DFT results

Ti4CO5 in P-1, neutral Ti vacancy (next to 2 C and 4 O), 30-atom cell, from the pure elements
functional: SevenNet-l3i5 (machine-learned potential)
E_f: 3.03 eV